First-principles data

Within r2SCAN+rVV10, monoclinic lead magnesium bromide PbMgBr₄ [P2/m, no. 10] is found to have an electron band mass of 0.73 m_0.

monoclinic thallium promethium dysprosium selenide Tl₃PmDy₂Se₆ [C2/m, no. 12] was studied in r2SCAN+rVV10, where its electron band mass equals 0.74 m_0.

Within DFT-r2SCAN, Ba4Ta2O9 [P63/m] is found to have an electron band mass of 1.00 m_0.

monoclinic Na₂VO₆P [P2₁/c, no. 14] was studied in DFT-r2SCAN, where its electron band mass equals 35.00 m_0.

Tl2C2O4 [P21/c] was studied in DFT-r2SCAN, where its electron band mass equals 1.90 m_0.

monoclinic PuRb₂Br₄F₂ [C2/m, no. 12] was studied in r2SCAN+rVV10, where its electron band mass equals 21.00 m_0.

Within DFT-r2SCAN, rhombohedral cesium lead tantalum chloride Cs₂PbTa₆Cl₁₈ [R3̄, no. 148] is found to have an electron band mass of 12.00 m_0.

triclinic K₂SiO₂S [P1̄, no. 2] was studied in DFT-r2SCAN, where its electron band mass equals 0.44 m_0.

Within DFT-r2SCAN, monoclinic Ag₆SeS₂ [C2/m, no. 12] is found to have an electron band mass of 0.30 m_0.

Within r2SCAN+rVV10, tetragonal cesium potassium calcium bromide CsKCaBr₄ [I4mm, no. 107] is found to have an electron band mass of 0.41 m_0.

C2H5N11O2 [P-1] was studied in r2SCAN+rVV10, where its electron band mass equals 20.00 m_0.

Within r2SCAN+rVV10, monoclinic RbIBr₄ [C2/c, no. 15] is found to have an electron band mass of 2.50 m_0.

Within r2SCAN+rVV10, triclinic C₂₄H₃₂N₆O₂S₄ [P1̄, no. 2] is found to have an electron band mass of 4.70 m_0.

tetragonal mercury tin selenide Hg₂SnSe₄ [I4̄2m, no. 121] was studied in r2SCAN+rVV10, where its electron band mass equals 0.10 m_0.

Within r2SCAN+rVV10, monoclinic tin selenide Sn₅Se₄ [P2₁/c, no. 14] is found to have an electron band mass of 0.37 m_0.

Within r2SCAN+rVV10, orthorhombic Pr₄O₃I₄ [Pmm2, no. 25] is found to have an electron band mass of 0.94 m_0.

TlNpH2Br8 [P-1] was studied in r2SCAN+rVV10, where its electron band mass equals 24.00 m_0.

Within DFT-r2SCAN, orthorhombic Li₄ZnN₆H₁₂ [C222₁, no. 20] is found to have an electron band mass of 0.52 m_0.

cubic cesium sodium niobium fluoride Cs₂NaNbF₆ [Fm3̄m, no. 225] was studied in DFT-r2SCAN, where its electron band mass equals 16.00 m_0.

monoclinic yttrium hafnium oxide Y₂HfO₅ [C2/c, no. 15] was studied in DFT-r2SCAN, where its electron band mass equals 2.30 m_0.

Within DFT-r2SCAN, monoclinic titanium rhodium bismuth antimonide Ti₂Rh₂BiSb [Pm, no. 6] is found to have an electron band mass of 0.85 m_0.

Within r2SCAN+U, Rb2MnF6 [Fm-3m] is found to have an electron band mass of 4.70 m_0.

Within r2SCAN+rVV10, monoclinic PbN₂Br₂ [C2/m, no. 12] is found to have an electron band mass of 0.52 m_0.

trigonal actinium aluminum iridium oxide AcAlIrO₆ [P312, no. 149] was studied in DFT-r2SCAN, where its electron band mass equals 5.60 m_0.

Within r2SCAN+U, trigonal CoSbAsO₆ [P3̄1c, no. 163] is found to have an electron band mass of 0.32 m_0.

triclinic protactinium uranium titanium oxide PaUTi₂O₈ [P1, no. 1] was studied in r2SCAN+U, where its electron band mass equals 9.10 m_0.

Within DFT-r2SCAN, monoclinic ScEuSi₂O₇ [C2, no. 5] is found to have an electron band mass of 13.00 m_0.

Rb2SiP4O13 [P-1] was studied in DFT-r2SCAN, where its electron band mass equals 0.53 m_0.

tetragonal ordered Cs₀.₅Rb₁.₅Te [P4̄m2, no. 115] was studied in r2SCAN+rVV10, where its electron band mass equals 0.32 m_0.

Rb2Pm2HfTe6 [C2/m] was studied in r2SCAN+rVV10, where its electron band mass equals 0.62 m_0.

orthorhombic CuYCaTeSe₂ [Cmcm, no. 63] was studied in r2SCAN+rVV10, where its electron band mass equals 0.70 m_0.

monoclinic C₄H₁₀CuN₁₂ [P2₁/c, no. 14] was studied in r2SCAN+rVV10, where its electron band mass equals 17.00 m_0.